gaseous BO2, name: boron dioxide by ωB97M-V//ωB97X-D3(BJ) → adiabatic electron affinity (AEA) 4.36 eV